DFT results

formula; symmetry; case; method; remark; result; expt.
TaFe; Pm-3m, cubic; neutral iron-on-tantalum antisite defect, 32-atom cell; PBEsol+DMFT; -; "max. long-lived d moment (PM state) 2.467 μB; largest instantaneous d-electron local moment 2.718 μB"; -
β-Y2Si2O7; C2/m; Mn substituting for Si, 1 in 6; r2SCAN; -; "M_tot per cell 3 μB; largest local magnetic moment (spin contribution) 2.380 μB"; -
Ti4CrN5; I4/mmm, tetragonal; (110) surface, 8.4 Å film; HSE06; not the ground state; "density of states within about 0.2 eV of the Fermi energy 0.224 states/eV per atom; electron spin polarization in an energy window around EF -34.27 %; largest local magnetic moment (spin contribution) 3.174 μB"; -
chalcopyrite CuBSe2; -; bismuth-on-selenium substitution, 25% Bi; mBJ; -; "calculated width of the largest electronic gap close to EF 1.260 eV; calculated E_LUMO − E_HOMO 0.000 eV"; -
HfPtNiZn; I-4m2, tetragonal; neutral nickel-on-platinum antisite defect, 32-atom cell; HSE06; -; density of states within about 0.4 eV of the Fermi energy 0.311 states/eV per atom; -
bct Sn; I4/mmm, tetragonal; (001) surface, 16.9 Å film; HSE06; -; vacuum work function 4.09 eV; Sn (I41/amd): work function = 4.4 eV (W0 in W = W0 + alpha T, extrapolated to 0 K, thermionic emission)
SrV3O8; C2/m, monoclinic; -; LDA; -; magnetization M 0.08 μB per atom; -
La2IrRhB2N2; P-4m2; (001) surface, 15.0 Å film; rev-vdW-DF2; -; density of states within about 0.2 eV of the Fermi energy 0.256 states/eV per atom; -
MgCdZn4S6; P3m1, trigonal; neutral zinc vacancy (site 2 of 4), 36-atom cell; PBEsol; doubtful: the moment doesn't fit the electron count, so bands are partly filled on this k-mesh; "M_tot per cell 0.867 μB; largest local magnetic moment (spin contribution) 0.111 μB"; -
η-Ti3N2; -; -; LDA; -; density of states within about 0.2 eV of the Fermi energy 0.534 states/eV per atom; -
Y6C2NTe3; C2/m, monoclinic; (010) surface, 5.6 Å film; HSE06; -; vacuum work function 3.20 eV; -
Sc4Ge2N; I4/mmm; S substituting for N, 1 in 5; optB88-vdW; -; density of states within about 0.4 eV of the Fermi energy 0.665 states/eV per atom; -
Mo3GeSi5; Imm2, orthorhombic; -; MVS; -; calculated energy band gap 0.00 eV; -
Sc3InAl2N6; Cm, monoclinic; neutral aluminum-on-scandium antisite defect (site 3 of 3), 36-atom cell, from the pure elements; SG4; -; E_form 1.87 eV; -
ScSiSe3; -; thallium-on-silicon substitution in a sheet, 1 in 8; HSE06; -; "unit cell dimension a 6.551 Å; vertical distance between the top and bottom atoms 3.538 Å; ⟨dNN⟩ (dopant site, 4-fold coordination) 2.628 Å; ΔA_atom/A_atom 1.652 %"; -
TiCrN; P4/nmm; (100) surface, 5.9 Å film; PET-OMat-S (machine-learned potential); -; specific surface energy 2.80 J/m^2; -